First-principles data

formula  symmetry  case  method  remark  result
MgCa  No. 221  -  PBE+D3(BJ)  -  volume 30.8 Å³ per atom
Sn<sub>2</sub>CGe  No. 186  -1% biaxial strain parallel to (0001)  optB86b-vdW  -  density of states within about 0.2 eV of the Fermi level 0.246 states/eV per atom
Zr3Mo3Bi2  R32  -3% biaxial strain in the (0001) plane, other dimensions held  r2SCAN+SOC  doubtful  density of states within about 0.2 eV of the Fermi level 0.480 states/eV per atom
NaMnP  P4/nmm  -  PBEsol  -  bulk modulus 50 GPa
WMoS3Se  P3m1  +1% biaxial strain in the (0001) plane  optB88-vdW  -  volume 19.3 Å³ per atom
Al<sub>5</sub>P<sub>3</sub>N<sub>2</sub>  No. 160  -  PBE  -  volume 16.4 Å³ per atom
ordered PtGe<sub>0.125</sub>Si<sub>0.875</sub>  No. 6  -1.5% biaxial strain parallel to (010)  r2SCAN  -  volume 15.1 Å³ per atom
lithium aluminum hydride  No. 88  -  PBE  -  theoretical smallest direct gap 3.867 eV
Ga<sub>2</sub>CS  No. 156  +1.2% biaxial strain parallel to (10-10)  PBEsol  -  lowest optical phonon at the zone centre (negative if imaginary) 97.49 cm⁻¹
ordered HfSe<sub>0.75</sub>S<sub>1.25</sub>  No. 8  -  PBE0@PBE  -  theoretical band gap 2.09 eV
Ga<sub>3</sub>In<sub>4</sub>BN<sub>8</sub>  No. 6  -  LAK  -  theoretical band gap 0.88 eV
AlInSc<sub>2</sub>O<sub>6</sub>  No. 146  -  MACE-MPA-0 (machine-learned potential)  without LO-TO splitting  highest zone-center phonon frequency 631 cm⁻¹
Zr<sub>2</sub>PbSnO<sub>6</sub>  No. 25  uniaxially strained by -0.75% along [010]  PBE  -  hole mass (harmonic mean over directions) 0.594 m_e; energy relative to the unstrained cell 0.385 meV/atom; uniaxial stress, positive in tension -1.034 GPa
MoHfO<sub>5</sub>  No. 6  -  HSE06@PBE  -  theoretical smallest direct gap 2.446 eV
W<sub>2</sub>FeCuO<sub>8</sub>  No. 15  -  PBE+U  -  lattice constant a 9.506 Å; lattice constant b 11.63 Å; lattice constant c 5.051 Å; β of the conventional cell 92.50 °
Hg2SSe  P3m1  +1% uniaxial strain along [0001]  PET-MAD-S 1.6 (machine-learned potential)  -  volume 28.1 Å³ per atom
WTa<sub>5</sub>N<sub>3</sub>  No. 8  -1% biaxial strain parallel to (100)  PBE  -  density of states within about 0.2 eV of the Fermi level 0.447 states/eV per atom; energy relative to the unstrained cell 4.701 meV/atom; mean in-plane stress, positive in tension -5.466 GPa
NbZrHfN<sub>3</sub>  No. 164  uniaxially strained by +1% along [11-20]  PBE  -  lattice constant c 15.57 Å; density 9.698 g/cm³; mean distance to the nearest neighbour 2.239 Å; shortest distance from Zr to its first shell of neighbours 2.276 Å; longest distance from Zr to its first shell of neighbours 2.311 Å; mean transverse strain -0.319 %
NiPdPtFe  No. 47  -1.5% biaxial strain parallel to (010)  PBEsol  -  lattice constant a 3.565 Å; lattice constant b 3.851 Å; lattice constant c 3.750 Å; density 13.42 g/cm³; mean distance to the nearest neighbour 2.587 Å; shortest distance from Fe to its first shell of neighbours 2.587 Å
ordered In<sub>0.75</sub>Ga<sub>0.25</sub>P  No. 215  uniaxially strained by -3.6% along [110]  PBEsol  without LO-TO splitting  highest zone-center phonon frequency 339 cm⁻¹
Pb<sub>3</sub>Ge<sub>2</sub>Si  No. 156  1 GPa  PET-OMat-S (machine-learned potential)  -  volume 31.9 Å³ per atom
MgSn<sub>3</sub>O<sub>4</sub>  -  isolated sheet, biaxial strain ε<sub>∥</sub> = +0.75%  HSE06  -  theoretical band gap 3.47 eV
ZrTiSi4  F222  +1.6% uniaxial strain along [010]  PBEsol  -  density of states within about 0.2 eV of the Fermi level 0.362 states/eV per atom
HgZnCd<sub>2</sub>Mg<sub>2</sub>Te<sub>6</sub>  No. 5  -1% biaxial strain parallel to (100)  r2SCAN  -  longest distance from Cd to its first shell of neighbours 2.832 Å; strain normal to the (100) plane 1.285 %
GaInO<sub>3</sub>  No. 155  -  PBEsol  -  formation energy -1.76 eV per atom
Sr<sub>2</sub>K<sub>5</sub>P<sub>3</sub>  No. 69  -  LDA  -  hole mass (harmonic mean over directions) 0.684 m_e
Hf2ZrS2Se4  Cm  -  r2SCAN+D3(BJ)  -  volume 24.3 Å³ per atom
InTlHg<sub>4</sub>Sr<sub>2</sub>  No. 166  uniaxially strained by -3.6% along [0001]  PBE  -  density of states within about 0.2 eV of the Fermi level 0.450 states/eV per atom; energy relative to the unstrained cell 3.930 meV/atom; uniaxial stress, positive in tension -1.475 GPa
AlNi<sub>2</sub>W  No. 225  -  LDA  -  formation energy -0.18 eV per atom
PbSi9  R3m  -  GFN1-xTB (tight binding)  -  theoretical band gap 0.00 eV
Ba3WO6  R-3  -0.8% biaxial strain in the (0001) plane  PBE0@PBE  -  theoretical smallest direct gap 5.487 eV
Ga<sub>3</sub>PAs<sub>2</sub>  No. 9  +0.75% biaxial strain parallel to (010)  r2SCAN  -  longest distance from P to its first shell of neighbours 2.393 Å; strain normal to the (010) plane -0.367 %